Simulation summary

SiH2I2(ads) → SiHI2(ads) + H(ads) on Si-terminated TaSi2(10-12), CH3-precovered at 7.9 nm⁻², in-plane cell area 1.53 nm² | optB88-vdW//rev-vdW-DF2 (remark: the same calculation in rev-vdW-DF2 missed its lab check on clean surfaces' barriers; the layer has a lower arrangement that the search missed; the surface itself rearranges; the saddle is mainly another motion than the bond's breaking; it binds differently on the clean surface; the clean surface's value is doubtful) | transition-state energy relative to that on the clean surface, both referenced to the gas phase: 1.15 eV
CoCl2(10-14) with an extra CoCl2 formula unit, reaction Co(C2H5)* + Cl* + C2H6(g) → Co(C2H5)2* + HCl(g) at the added Co atom (originally bonded to 4 Cl), surface area of 1.49 nm² per cell | RPBE//r2SCAN+rVV10 (remark: not checked against measurements; another spin state is close in energy; its electronic state is in doubt) | ΔE_rxn for the ligand-uptake step: 1.73 eV
reaction MoH2(C5H5)2 + SiCl4 → MoHCl(C5H5)2 + SiHCl3 in the gas phase | transition-state theory with Eckart tunneling on PBE0-D3(BJ)//ωB97X-D3(BJ) (remark: not checked against measurements) | log₁₀ of the second-order rate constant (cm³ molecule⁻¹ s⁻¹) in the infinite-pressure limit at 100 °C: -33.2 | log₁₀ of the second-order rate constant (cm³ molecule⁻¹ s⁻¹) in the infinite-pressure limit at 200 °C: -29.4 | log₁₀ of the second-order rate constant (cm³ molecule⁻¹ s⁻¹) in the infinite-pressure limit at 300 °C: -26.9 | log₁₀ of the second-order rate constant (cm³ molecule⁻¹ s⁻¹) in the infinite-pressure limit at 400 °C: -25.1
Zn2SnO4 (P4122) doped with 3.1×10^21 cm^-3 Mo on Zn sites (12.5% substitution), periodically repeated neutral dopants, site with 6 O neighbors, r2SCAN lattice constants of the pristine host, no SOC | TASK on r2SCAN geometries (remark: not checked against measurements; the valence band edge is ill-defined) | centroid of the majority-spin Mo d resonance in the conduction band, measured from the valence band maximum: 5.99 eV | low-energy edge of the majority-spin molybdenum d level in the conduction band, referenced to the valence band top: 5.15 eV | top of the Mo d level for majority spin inside the conduction band, VBM-referenced: 6.43 eV | filling of the majority-spin Mo d level in the conduction band: 0.0 % | localization on Mo of the majority-spin Mo d level in the CB: 43 %
gaseous Mg(NH2)(NHtBu), name: amido(tert-butylamido)magnesium | PBE0-D3(BJ)//ωB97X-D3(BJ) (remark: not checked against measurements) | IP_vert: 7.54 eV | IP_ad: 7.32 eV | AEA: 0.34 eV | vertical detachment energy (VDE) of the anion: 0.93 eV
Si_Hf near the a-HfO2/a-SiO2 interface, z = 0.3 Å into a-HfO2 (z = 0 at interface 2), bonding neighbors: 7 O | DFT-r2SCAN (remark: one site in one model; one charge is only metastable; the glass itself may hold the carrier; not converged with the cell's size; the same calculation in HSE06 missed its lab check) | ε(+1/0) − E_VBM, a-HfO2: -0.09 eV | ε(0/-1) − E_VBM, a-HfO2: 4.45 eV
amorphous oxide with a metal composition of In:Ga:Zn = 3:1:1, H atom (neighbours In at 1.75 Å (which has 4 O), In at 2.40 Å (5 O); nearest O at 2.67 and 2.73 Å) at an O vacancy holding one H (charge -1; as H on metal; the missing O was bonded to 4 In; nearest metals In at 2.1 Å, In at 2.1 Å, In at 2.5 Å, In at 2.6 Å and In at 2.8 Å) | DFT-r2SCAN (remark: such values missed their lab check, which had only other elements; a learned potential made the glass; it may ionize in a larger cell; metals trap two of the electrons, and in HSE06 such forms are almost never as stable as charge +1) | electric quadrupole coupling constant C_Q of the ²H nucleus: 0.057 MHz | quadrupolar asymmetry: 0.21
strontium interstitial in amorphous Si2N2O, energetically preferred site of each cell, arithmetic mean over cells | r2SCAN+rVV10 on r2SCAN geometries (remark: not checked against measurements; a learned potential made the glass; the guest binds to a flaw of the glass in some cells) | (+2/0) transition level above the valence band: 1.70 eV
amorphous oxide with a metal composition of In:Ga:Zn = 1:3:6, Ga atom (with a share of the trapped electrons; neighbours O at 1.84, 1.87 and 1.90 Å; nearest metal In at 2.63 Å; 1.93 Å from the defect) at an O vacancy (charge 0; the missing O was bonded to 1 In, 1 Ga and 2 Zn; nearest metals In at 1.6 Å, Ga at 1.9 Å, Zn at 2.1 Å, Zn at 2.1 Å and Zn at 3.5 Å) | DFT-r2SCAN (remark: not checked against measurements; a learned potential made the glass; with the core hole its sign may differ) | initial-state Ga 1s binding energy relative to the average for gallium in the defect-free film: 0.42 eV | Ga 1s binding energy shift without final-state effects, relative to the same atom in the absence of the defect: 0.34 eV
α-cristobalite SiO2(101) at a hydroxyl coverage of 4.9 nm⁻² (one OH per silanol Si), reaction O-In(NMe2)2* + NH3 → O-In(NH2)(NMe2)* + HNMe2 (co-reactant's ligand exchange; following O-H* + In(NMe2)3 → O-In(NMe2)2* + HNMe2; the grafted In is bonded to one O and one OH of the surface), in-plane supercell area of 1.63 nm² | r2SCAN+rVV10 (remark: the starting surface has a lower form) | highest occupied orbital energy E_HOMO of the unreacted slab (vacuum level at zero): -5.60 eV | slab LUMO energy relative to vacuum before the reaction step: -1.86 eV | post-reaction HOMO level of the slab relative to E_vac (any gaseous by-product removed): -5.17 eV | position of the reacted slab's lowest empty electronic state relative to E_vac after release of any product gas: -2.18 eV
the reaction CH3CH2OH* → CH3CH2O* + H* on Ir(111) precovered with 1.9 (EtCp) per nm², 1.61 nm² cell | r2SCAN+rVV10//rev-vdW-DF2 (remark: the same calculation in rev-vdW-DF2 missed its lab check on clean surfaces' barriers) | intrinsic activation energy of the surface step, from the adsorbed reactant: 0.66 eV | reverse activation barrier from the separately adsorbed products: 0.62 eV
a free-standing (001) film of 6 cation layers cut from monoclinic (P21/c) HfO2, 2×1 cell, bare, doped with 2 In for Hf and 1 O vacancy per 53 Å² cell, dopants in the middle layers | LDA on r2SCAN+rVV10 geometries (remark: not checked against measurements) | doping energy per In atom, bixbyite In2O3 source and m-HfO2 sink: 1.043 eV per In | magnitude of the dopant-induced change in the vacuum potential step across the slab: 0.47 eV
wurtzite GaN, substitutional manganese on the gallium site next to substitutional indium on the gallium site, spin-3/2 center with charge +1 and roughly C1 symmetry | DD-PBE0 on HSE06 geometries | combined contribution of all gallium atoms to the net spin magnetisation: 0.10 electrons | combined contribution of all indium atoms to the net spin magnetisation: 0.01 electrons | combined contribution of all manganese atoms to the net spin magnetisation: 2.98 electrons | combined contribution of all nitrogen atoms to the net spin magnetisation: -0.09 electrons
the gas-phase ion-pair formation e⁻ + Cr(CO)4(OH2) → Cr(CO)4⁻ + H2O⁺ + e⁻ | B2GP-PLYP-D3(BJ)//ωB97X-D3(BJ) (remark: not checked against measurements; spin-contaminated) | reaction threshold energy from thermochemistry at 0 K: 11.96 eV
the gas-phase dissociative electron attachment e⁻ + MnCp(CO)2(NCMe) → Mn(CO)2(NCMe)⁻ + Cp, NCMe: acetonitrile | B2GP-PLYP-D3(BJ)//ωB97X-D3(BJ) (remark: not checked against measurements; the double hybrid and the other functionals disagree; a ground state's spin is unsure) | reaction threshold energy from thermochemistry at 0 K: 4.22 eV
B-O bond breaking by aqueous HF etchant in a B(OH)2-OSi(OH)3 cluster model of BSG (borosilicate glass), associative attack at 1 molar etchant, with 4 more water molecules included explicitly | ωB97M-V/C-PCM//B3LYP-D4 (remark: this method missed its lab check; the change with temperature is unreliable) | lg(k/s⁻¹) per bond from Eyring theory at 80 °C and c(etchant) = 1 mol/L: 2.6
cubic perovskite O3SrTi, substitutional phosphorus on the oxygen site | DFT-r2SCAN | phosphorus Bader net charge at a total defect charge of +7: 3.85 e
one F atom on free-standing graphene with a four-atom hole (one C and its three neighbours) whose 6 rim atoms each carry one H, at the transition state for permeation | r2SCAN+rVV10 | total m_spin: 1 μ_B
CdTe (space group F-43m) doped with 9.0×10²⁰ cm⁻³ Al occupying 6.25% of the Cd sublattice, ordered neutral dopants, r2SCAN+rVV10 lattice parameters of the pristine host, spin-orbit coupling neglected | HSE06 on r2SCAN geometries (remark: this method missed its lab check) | band-filling shift of the absorption edge for as many electrons in the rigid bands of the dopant-free host: 1.327 eV | rigid-band conductivity effective mass of the pure host at the same free-electron density: 0.359 m₀ | unscreened plasma energy of the undoped host in the rigid-band approximation at the same electron concentration: 1.86 eV
cobalt incorporated on ruthenium sites at the Σ9 symmetric tilt GB (plane (221), rotation axis [1-10]) in CsCl-type RuAl, 1.25 solute atoms/nm² | DFT-r2SCAN (remark: not checked against measurements; the functionals disagree on the sign) | segregation energy from the same sort of site in bulk RuAl (negative if bound) at the most stable site: -0.18 eV
the gas-phase reaction Ru(cyclo[CHCHCHCHN])(EtCp) + Si(OH)3(Si(OH)3) → Ru(Si(OH)3)(EtCp) + Si(OH)3(cyclo[NCHCHCHCH]), second reactant: a molecular model of an oxygen vacancy, which is an Si-Si bond; surface modeled: silica | ωB97X-D3(BJ) (remark: another of the model's groups binds in the highest saddle, which may lie too low) | ΔS‡(298 K, 1 bar) relative to separated reactants on the singlet surface: -231.9 J/(mol K) | ZPE correction to the singlet barrier height measured from the isolated reactants: 9.2 kJ mol⁻¹
reaction Co(iPr-amd)2* → Co(CH3CH(CH2)NC(CH3)NCH(CH3)CH3)(iPr-amd)* + H* on Co/Si-terminated CoSi(100) precovered with 14.1 Si per nm², 1.56 nm² cell, iPr-amd: N,N'-diisopropylacetamidinate | optB88-vdW//rev-vdW-DF2 (remark: the same calculation in rev-vdW-DF2 missed its lab check on clean surfaces' barriers; the surface itself rearranges; the clean surface was searched harder than the layer; DFT didn't follow the whole path; it binds differently on the clean surface) | transition-state energy relative to that on the clean surface, both referenced to the gas phase: 3.40 eV
c-In2O3, substitutional boron on the indium site, boron relaxed away from the ideal C2 indium position, +2 charged defect, scattering by free carriers omitted | PBEsol (partly with r2SCAN force constants) + T-matrix and Boltzmann transport (remark: the same calculation in r2SCAN missed its lab check on dopants that give free carriers; the defect's scattering is probably a little low) | defect concentration for a 10% reduction in lattice thermal conductivity at 300 K: 2.2e+19 cm⁻³ | defect concentration for a 50% reduction in lattice thermal conductivity at 300 K: 4.1e+20 cm⁻³
hexagonal ZnO (P63mc) in which Mo substitutes for 1.39% of the Zn (dopant concentration 5.9×10²⁰ cm⁻³), periodically repeated neutral impurity with 3m point symmetry, at the pure host's r2SCAN lattice constants, SOC not included | DFT-r2SCAN (remark: not checked against measurements) | average energy of the lowest minority-spin Mo d-like level in the conduction band referenced to the VBM: 3.14 eV | bottom edge of the lowest Mo d level (minority spin) in the CB relative to the VBM: 3.06 eV | top of the lowest spin-minority Mo d-derived band in the CB, measured from the VBM: 3.26 eV | fractional occupation of the lowest minority-spin Mo d level in the CB: 0.0 % | Mo character of the lowest minority spin Mo d-derived conduction-band level: 67 %